DFT results

Within HSE06 with spin–orbit coupling, pyrite-type silicon diarsenide is found to have a S (undoped, τ ∝ 1/DOS, 300 K) of 5 μV K⁻¹, a S (undoped, τ ∝ 1/DOS, 600 K) of 3 μV K⁻¹ and a S (undoped, τ ∝ 1/DOS, 900 K) of -5 μV K⁻¹.
tetragonal Ba₂Ca₂OP₂ in No. 139 was studied in HSE06 with spin–orbit coupling, where its S (undoped, τ ∝ 1/DOS, 600 K) equals -481 μV K⁻¹ and its S (undoped, τ ∝ 1/DOS, 900 K) equals -416 μV K⁻¹.